DFT results

| formula | symmetry | theory | remark | formation enthalpy [eV/atom] |
|---|---|---|---|---|
| Mo2Cu3Ni3 | P-6m2 | PBEsol | - | 0.19 |
| ZrTiCo4 | F-43m | BLYP | doubtful: it includes the strain energy of another functional's geometry | -0.28 |
| PdCu₃ | I4/mmm | r2SCAN+SOC | - | -0.09 |
| MnGaB | C2/m | RPA@r2SCAN | - | -0.17 |